Calculated properties

compound & symmetry & system & method & remark & theoretical electronic band gap [eV] & expt. \\
\hline
Mn5Ni6Al & No. 71 & - & HSE03 & - & 0.00 & - \\
POI3 & No. 31 & - & DD-RSH-CAM & doubtful: the differences between the cells may be largely numerical noise or rounding & 4.38 & - \\
Y4HfAu5 & No. 123 & - & HSE06 hybrid DFT & - & 0.00 & - \\
YNiSb & F-43m & - & GW (G₀W₀@PBE) & - & 0.86 & - \\
ordered Ir3Sn0.5Ge0.5 & No. 121 & - & r2SCAN meta-GGA & - & 0.00 & - \\
C10H8N2S2 & No. 14 & under 6 GPa & rVV10 & - & 2.00 & - \\
B2Al2P3Sb & No. 8 & - & LAK & - & 0.96 & - \\
Li2ThBi2 & No. 164 & - & DD-r2SCANH & - & 0.97 & - \\
ordered Mg0.2Zn0.8O & No. 71 & +2% biaxial strain in (001), no Poisson relaxation & MS0 & - & 1.47 & Mg0.2Zn0.8O (alloy, wurtzite, P63mc): optical gap = 3.75 eV (film, 300 K, nominal composition, Mg fraction 0.1725 by EDX, Tauc plot of absorption) \\
KInBr3 & No. 146 & lattice parameters set to KInCl3 values & r2SCAN0 & - & 2.55 & - \\
Cs2VF2I4 & No. 139 & - & HSE06 hybrid DFT & - & 1.92 & - \\
Ti5Ru3 & No. 123 & +2.4% biaxial strain in (100), no Poisson relaxation & r2SCAN meta-GGA & - & 0.00 & - \\